* amorphous InZnO_x (In/Zn = 2/1), In atom (neighbours O at 2.05, 2.05, 2.13, 2.13 and 2.48 Å; nearest metal Zn at 3.21 Å; 3.12 Å from the defect) at interstitial H (charge +1; as a hydroxyl; nearest metals Zn at 2.3 Å, Zn at 2.4 Å, In at 2.7 Å, Zn at 2.9 Å and In at 2.9 Å): r2SCAN ΔSCF (remark: not checked against measurements; a learned potential made the glass; without the cell's charged background, about 0.2 eV higher per unit of positive charge) core-level In 3d binding-energy shift (relative to its element's mean in the defect-free film) 0.06 eV
* rutile SnO2 [P4_2/mnm, no. 136], Mg incorporated on the Sn sublattice (Mg_Sn), total magnetic moment 2 μB for q = 0 and 1 μB for q = -1: r2SCAN meta-GGA (remark: the spin is unsure; a lower electronic state was found; depends on the cell's size; such values missed their lab check) emission width at 0 K (electron capture at charge 0) 0.36 eV
* monoclinic ZrO2 [P21/c], Pt on Zr's site, charge -3, spin 1/2, about C1 symmetry, nucleus: O with 1 Pt at 2.03 Å and 3 Zr at 2.07 to 2.23 Å, 2.03 Å from the atom with the most spin: r2SCAN on HSE06 geometries (remark: this charge is never the stable one) quadrupole coupling eQVzz/h of ¹⁷O -3.04 MHz, net spin on the atom (in its Voronoi cell) 0.018 electrons
* orthorhombic HfO2 [Pca2_1, no. 29], complex formed by Y incorporated on the Hf sublattice and F incorporated on the O sublattice (Y_Hf–F_O), charge -1, spin 1/2, on the O site with 3 Hf at a mean 2.10 Å, about C1 symmetry, nucleus: Hf with 7 O at 2.04 to 2.27 Å, 5.75 Å from the atom with the most spin: r2SCAN on HSE06 geometries (remark: hardly checked against measurements for such a metal; this charge is never the stable one; the electron may be partly the host's own; the orbital term is left out, and may be large; the isotropic part lacks core polarization) isotropic ¹⁷⁷Hf hyperfine coupling a 14.1 MHz, axial ¹⁷⁷Hf hyperfine coupling b (A∥ = a + 2b) 0.36 MHz
* oxygen interstitial near the heterointerface of an amorphous La2O3 film on amorphous SiO2, in a-SiO2, 4.8 Å from interface 2, nearest neighbours 1 O + 1 Si (q = 0) and 2 Si (q = -2): HSE06 hybrid DFT (remark: one site in one model) net spin moment (charge state -1) 1 μB, length of the O atom's shortest bond, to Si (charge state -1) 1.649 Å, intrinsic atomic orbital (IAO) charge of the O atom (charge state -1) -0.55 e, largest Hirshfeld spin of one atom, on O (charge state -1) 0.83 μB
* gas-phase protolysis TiCp(OH)2Cl + H2O → TiCp(OH)3 + HCl: transition-state theory with Eckart tunneling on CCSD(T)//ωB97X-D3(BJ) (remark: the same calculation in ωB97M-V missed its lab check on rates; its basis overbinds saddles with such heavy atoms, so the barrier is probably too low) log10 of the rate constant in cm³ molecule⁻¹ s⁻¹ (100 °C, high-pressure limit) -19.0, log10 of the rate constant in cm³ molecule⁻¹ s⁻¹ (200 °C, high-pressure limit) -18.1, log10 of the rate constant in cm³ molecule⁻¹ s⁻¹ (300 °C, high-pressure limit) -17.5, log10 of the rate constant in cm³ molecule⁻¹ s⁻¹ (400 °C, high-pressure limit) -17.0
* H/Si0.5Ge0.5(100)-(2×1) at a coverage of one H on each dimer atom, etch step (*Ge)(*Si)(*SiH)GeH + Cl2(g) → (*Ge)(*SiH)GeHCl + *SiCl (Cl2 breaking the Ge-Si back bond), initial Ge coordination: H 1.54, Si 2.40, Si 2.46, Ge 2.44 Å, 2.40 Å bond broken, cell area 1.22 nm²: rev-vdW-DF2//r2SCAN+rVV10 (remark: not checked against measurements; one random arrangement of the alloy) reaction energy (from the separated reactants to the product) -1.89 eV
* alpha-cristobalite SiO2 (101) surface carrying 4.9 × 10¹⁴ single silanols/cm², band of the bend of OH bonded to Hf and Si (one mode per cell) at the reacting site before the step O-HfBr3* + H2S → O-HfBr2(SH)* + HBr (earlier: HfBr4 binds at O-H and loses Br as HBr), simulation cell of 1.6 nm²: DFT (PBEsol) (remark: not checked against measurements) infrared intensity (per cell, field normal to the surface) 75 km/mol
* clean (10-10)-oriented GaN surface, O atom (bonded to C, and to Ga of the surface) of intact adsorbed W(CO)6, adsorbate coverage of 1.01 per nm²: HSE06 ΔSCF on r2SCAN+rVV10 geometries (remark: its lab check passed, but had no case like this; at best metastable, as a reacted form is lower) core-level O 1s binding energy (from the vacuum level of the adsorbate-free surface, calibrated to one measured line) 536.83 eV
* splitting of RhCl(CO)₂* into RhCl(CO)* and CO* on the (111) face of rhodium with preadsorbed aluminum at 11.9 × 10¹⁴ cm⁻², A = 1.01 nm²: harmonic transition-state theory on r2SCAN+rVV10//rev-vdW-DF2 (remark: the same calculation in rev-vdW-DF2 missed its lab check on clean surfaces' barriers; a bond is so stretched that an adsorbate may be little more than its pieces; an adsorbed state may be short-lived; it may split as it lands; the search may have missed a lower arrangement of the layer; the slab's lower magnetic state isn't used; may be too fast, as any rise to the separated fragments isn't counted) log10 of the forward rate constant in s⁻¹ (200 °C) 5.5, log10 of the forward rate constant in s⁻¹ (300 °C) 6.8, log10 of the forward rate constant in s⁻¹ (400 °C) 7.7
* hexagonal TaB2 [P6/mmm, no. 191], vacancy-mediated Ga diffusion, replacing tantalum, with a tantalum-site vacancy as its partner: r2SCAN meta-GGA Bader charge of Ga (at the transition state) 0.66 e, magnetic moment of Ga (at the transition state) 0 μB, relaxation volume (at the transition state) 4.2 Å³, shortest Ga-B distance (at the transition state) 2.19 Å, shortest Ga-Ta distance (at the transition state) 2.45 Å
* amorphous In-Ga-Zn-O (In:Ga:Zn = 5:1:3), O atom (bonded to 3 In and 1 Zn; 3.77 Å from the defect) at an O vacancy with one H 3.8 Å away (charge -1; as H on metal; the missing O was bonded to 1 Ga and 2 Zn; the metals nearest to the vacant site are In at 1.6 Å, In at 1.8 Å, Zn at 1.9 Å, Zn at 3.5 Å and In at 3.6 Å): r2SCAN meta-GGA (remark: such values missed their lab check; a learned potential made the glass; it may ionize in a larger cell; metals trap two of the electrons, and in HSE06 such forms are almost never as stable as charge +1) quadrupole coupling C_Q of ¹⁷O 1.22 MHz, field-gradient asymmetry η 0.05
* 4H-SiC [P6_3mc, no. 186], complex formed by an O interstitial defect and a Si-on-C antisite defect (O_i–Si_C), at the k site of C, total magnetic moment 1 μ_B for q = +3 and 0 μ_B for q = +2: DD-r2SCAN + one-dimensional multiphonon theory with HSE06 coupling (remark: one charge is never the lowest (negative U); the repulsion is overstated; such values missed their lab check badly, and real capture can be far faster) direct multiphonon capture cross-section at 300 K (hole capture at charge +2) 5.3e-20 cm²
* AlSb [F-43m], recoiling Sb atom, bonded to 4 Al, 144-atom cell at 0 K, kicked about 3° off [111], 68° from pointing at a bonded neighbour, on a line that passes 2.3 Å from the Al atom 4.6 Å ahead, one trajectory after a recoil of 13.1 eV: r2SCAN molecular dynamics potential energy over the perfect crystal's (at 79.61 fs) 8.57 eV, potential energy over the perfect crystal's (at 113.7 fs) 9.37 eV, potential energy over the perfect crystal's (at 172.14 fs) 11.18 eV, potential energy over the perfect crystal's (at 254.92 fs) 10.93 eV, potential energy over the perfect crystal's (at 386.4 fs) 9.12 eV, potential energy over the perfect crystal's (at 576.32 fs) 9.56 eV
* manganese substituted on an Si site at the coincidence interface of tetragonal WSi2(110) with Si-terminated 3C-polytype SiC(111), substitution at the most open Si site, coverage one solute per 0.71 nm², 4 and 9 surface cells matched, relative rotation 0.2°, SiC strained -1.7% and -2.5%: r2SCAN meta-GGA (remark: not checked against measurements; an idealized interface, with no sites tried inside the SiC) segregation energy from a substitutional site in bulk WSi2 (negative if bound) -0.93 eV
* amorphous In-Ga-Zn oxide (In:Ga:Zn = 1:4:1), Zn atom (bonded to 4 O; to 5 O without the defect; 2.21 Å from the defect) at an O vacancy (charge 0; the missing O was bonded to 2 Ga and 1 Zn; nearest metals Ga at 1.5 Å, Ga at 1.6 Å, Zn at 2.2 Å, Zn at 3.6 Å and Zn at 3.6 Å): r2SCAN meta-GGA (remark: not checked against measurements; a learned potential made the glass; with the core hole its sign may differ) initial-state Zn 1s binding-energy shift (relative to its element's mean in the defect-free film) 0.19 eV, initial-state Zn 1s binding-energy shift (relative to the same atom without the defect) 0.73 eV
* Ir(111) with a quarter monolayer of O adsorbed at fcc hollows in a (2×2) pattern, Br atom (bonded to Si, and to Ir of the surface; one of 3 alike) of intact adsorbed SiBr4, adsorbate coverage of 0.98 per nm²: r2SCAN ΔSCF on r2SCAN+rVV10 geometries (remark: its lab check passed, but had no case like this; at best metastable, as a reacted form is lower) core-level Br 3d5/2 binding energy (from the Fermi level, calibrated to one measured line) 68.62 eV
* amorphous GaZnO_x (Ga/Zn = 1/2), O atom (bonded to 3 Zn; 3.14 Å from the defect) at an O vacancy holding one H (charge +1; as H on metal; the missing O was bonded to 1 Ga and 3 Zn; nearest metals Zn at 1.8 Å, Zn at 1.9 Å, Zn at 2.8 Å, Ga at 3.0 Å and Zn at 3.2 Å): r2SCAN meta-GGA (remark: not checked against measurements; a learned potential made the glass; includes a lasting rearrangement of the glass; without the cell's charged background, about 0.2 eV higher per unit of positive charge; with the core hole its sign may differ) initial-state O 1s binding-energy shift (relative to its element's mean in the defect-free film) -0.57 eV, initial-state O 1s binding-energy shift (relative to the same atom without the defect) 0.17 eV
* amorphous Ga-Zn oxide (Ga:Zn = 2:1), O atom (bonded to 2 Ga and 1 Zn; 3.11 Å from the defect) at an O vacancy (charge 0; the missing O was bonded to 2 Ga and 1 Zn; nearest metals Ga at 1.4 Å, Ga at 1.6 Å, Zn at 2.4 Å, Ga at 3.1 Å and Ga at 3.3 Å): HSE06 on r2SCAN geometries (remark: such values missed their lab check; a learned potential made the glass) quadrupole coupling C_Q of ¹⁷O 4.29 MHz
* reaction HF* → F* + H* on Ru/Si-terminated CsCl-type RuSi(110) precovered with 10.3 F per nm², A = 0.97 nm²: r2SCAN+rVV10//rev-vdW-DF2 (remark: the same calculation in rev-vdW-DF2 missed its lab check on clean surfaces' barriers; the layer has a lower arrangement that the search missed; the barrier may be too high, as the path starts above the reactants' lowest state; the surface itself rearranges; counts from the reactant's rearranged layer; the top may be too high, as its layer is in a higher form than the reactant's; the search may have missed a lower arrangement of the layer; may include a further rebuilding of the surface; the layer is metastable; a lower path, on which other bonds change too, may exist) energy of the transition state relative to the gas-phase reactant 1.64 eV
* NbN [P-6m2], dissolved Na, rich limits set by the pure elements or spontaneous vacancies, ignoring other compounds: optB86b-vdW on r2SCAN geometries (remark: not checked against measurements; a structure wasn't relaxed in its final electronic state) equilibrium activation energy of diffusion as an interstitial, from its most stable site (Nb-rich) 8.26 eV, equilibrium activation energy of diffusion as an interstitial, from its most stable site (N-rich) 10.93 eV
* Si(OH)2F-GeH3 + H2O2 intermediate of aqueous Si-Ge bond oxidation (cluster model of SiGe), 3 further explicit waters, etchant at 1 mol/L, multistep oxidation; at this point: adduct: B3LYP-D4/C-PCM Si-Ge distance (bond to the leaving group) 2.406 Å
* AlN, complex formed by Mg incorporated on the Al sublattice and Mg incorporated on the Al sublattice (Mg_Al–Mg_Al), charge -1, spin 1/2, about Cs symmetry, nucleus: N with 3 Al at 1.85 to 1.87 Å and 1 Mg at 2.06 Å, 3.12 Å from the atom with the most spin: r2SCAN on HSE06 geometries (remark: in a test radical the isotropic part was over 25% off the all-electron value) isotropic ¹⁴N hyperfine coupling a 7.04 MHz, axial ¹⁴N hyperfine coupling b (A∥ = a + 2b) 5.03 MHz
* molybdenum interstitial in amorphous Zr2Al2O7, charge state +5, EF at midgap, averaged over the lowest-energy site of each cell: r2SCAN meta-GGA (remark: not checked against measurements; a learned potential made the glass) solution energy (against bulk Mo) 1.72 eV, solution energy (against a free Mo atom) -3.89 eV
* TiN(111), with a full layer of NH in the places of the next N, reaction N-H* + WF6 → N-WF5* + HF (first ligand exchange), 0.93 nm² cell: rev-vdW-DF2//r2SCAN+rVV10 (remark: r2SCAN+rVV10 missed its lab check on barriers; a higher saddle may lie on the way; a lower path may exist) activation barrier (from the adsorbed state) 1.62 eV, transition-state energy (relative to the separated reactants) 0.64 eV
* an O vacancy in amorphous In-Ta oxide (In:Ta = 5:1), mean over sites: HSE06 hybrid DFT (remark: a learned potential made the glass; not checked against measurements; the RPA puts such levels lower in energy; single trapped electrons weren't searched, and may be lower in hybrids; some of its traps are shallow in r2SCAN, and may ionise in a larger cell; at some sites another trap is over 1 eV lower) transition level below conduction band (+2/0) -0.36 eV, transition level below conduction band (+2/0, after any downhill hop at each charge) -0.40 eV
* the product complex of the gas-phase protolysis Rh(CH2CHCH2)3 + CH3CH2OH → Rh(CH2CHCH2)2(CH3CH2O) + CH3CHCH2, singlet: r2SCAN-D4//ωB97X-D3(BJ) (remark: not checked against measurements) enthalpy at 298 K relative to the separated reactants -19.8 kJ/mol
* a free-standing (101) film of 6 cation layers cut from anatase (I41/amd) TiO2, 2×1 cell, bare, doped with 1 Be for Ti and 1 O vacancy per 39 Å² cell, dopants in the second cation layer: one-shot HSE06 on r2SCAN+rVV10 orbitals and geometries (remark: not checked against measurements; the k-mesh can miss a band edge) ionisation energy (face near the dopants) 8.66 eV, ionisation energy (far face) 8.08 eV
* polar orthorhombic HfO2 with Ce substituting for 6.25% of the cations, (001) film, in-plane biaxial strain +1%, a single quasi-random Hf30Ce2O64 configuration, best (lowest) unconstrained path found for reversing P in 32 f.u.: r2SCAN meta-GGA (remark: not checked against measurements; its saddle is one of uniform reversal) switching barrier 23.0 meV per formula unit
* gaseous Hf(NMe2)3(OAc)⁺, doublet, cation of: (acetato)tris(dimethylamido)hafnium: ωB97X-D3(BJ) shortest Hf-N distance (center to ligand) 1.990 Å, longest Hf-N distance (center to ligand) 2.260 Å, shortest Hf-O distance (center to ligand) 2.184 Å, longest Hf-O distance (center to ligand) 2.190 Å, smallest N-Hf-N angle 95 degrees, largest N-Hf-N angle 116 degrees
* bilayer of HfSSe (S-Hf-Se from the bottom) midway between AbC AcB and AbC BaC stacking, registry given bottom first, anions in caps: HSE06-D3(BJ) on r2SCAN+rVV10 geometries (remark: not checked against measurements; sensitive to the layer spacing, which this method didn't relax) energy relative to AbC AcB stacking 18.79 meV per unit cell
* ordered Hf0.5Zr0.5O2 [Pc, no. 7], complex formed by a missing Zr atom and Ta incorporated on the Hf sublattice (V_Zr–Ta_Hf), polar orthorhombic phase, alternating Hf/Zr (001) layers, charge state -1: r2SCAN meta-GGA (remark: such values missed their lab check) initial-state O 1s binding-energy shift from the perfect crystal (one atom 4.8 Å from the defect's centre) -0.07 eV